First-principles data

Compound & Symmetry & System & Functional & net Bader charge on O in the ground state [e] & O Bader charge variation ΔQ with respect to the perfect lattice [e] \\
\hline
quartz (O2Si) & P3221, No. 154 & oxygen–zirconium complex (O_i–Zr_Si), charge 0, atom: O with 1 O at 1.52 Å, 1 Si at 1.68 Å and 1 Zr at 2.17 Å, bonded to the defect's own O & DFT (r2SCAN) & -0.89 & 0.73 \\